Formula & Space group & System & Method & Remark & Result \\
\hline
CoRe3 & P63/mmc & - & GGA-PBEsol & - & density of states within about 0.2 eV of the Fermi energy 0.918 states/eV per atom \\
TlKMg2Cs2Te4 & Cm & - & MACE-MPA-0 (machine-learned potential) & - & volume 43.6 Å³/atom \\
CsPO2 & P3121 & - & r²SCAN & - & ΔH_f -1.99 eV/atom \\
SnW3V2 & Cmmm & - & SG4 & - & density of states within about 0.2 eV of the Fermi energy 0.625 states/eV per atom \\
Br & C2/m & at 4 GPa & PBEsol+D3(BJ) & - & calculated E_gap 0.00 eV \\
BaCuBiS3 & P21/m & - & HSE06 & - & calculated smallest direct gap 1.892 eV \\
ordered Zr1.5Ti0.5CSn & P3m1 & - & PET-MAD-S 1.6 (machine-learned potential) & - & B_0 112 GPa \\
MgTeMoO6 & P21212 & +3% biaxial strain in the (001) plane & rev-vdW-DF2 & doubtful: two programs disagree under rev-vdW-DF2 & strain energy E_s 13.78 meV atom⁻¹ \\